First-principles data

ordered In0.5Al0.5As in Pna21
functional: HSE06
theoretical least direct gap: 1.60 eV